First-principles data

r2SCAN gives Ni3Al5 in C2/m (under biaxial strain of +3% in the (001) plane, other dimensions fixed) a mean nearest-neighbor separation of 2.494 Å, a shortest Ni–X distance (X in the first shell) of 2.488 Å and a distance from Ni to its farthest first-shell neighbor of 2.892 Å.
PBEsol predicts that Ag2InSbSe4 in I-4m2 (biaxial ε∥ = +1%, (001) plane) has a N(E) within ~0.2 eV of EF of 0.273 states/eV per atom, an E_strain of 1.995 meV/atom and an average in-plane normal stress (+ tensile, − compressive) of 1.459 GPa.
rVV10 predicts that TaSn3SSe7 in P3m1 (+0.5% biaxial strain in the (0001) plane) has a calculated band gap Eg of 0.0 eV.
vdW-DF-C09 gives CoAgPtNiAl4 in Pmmm a magnetization M of 0.0 Bohr magnetons per atom.